Calculated properties

According to PBEsol+DMFT at 600 K with a fixed double counting, paramagnetic, Fe5Sn [#164] (double counting: fixed, bands: pbesol, kelvin: 600) has a gap in the paramagnetic DMFT spectral function of 0.0 eV, a largest persistent on-site moment along one axis in the paramagnetic DMFT solution of 2.36 Bohr magnetons and a largest single-axis instantaneous local moment from dynamical mean-field theory of 2.63 Bohr magnetons.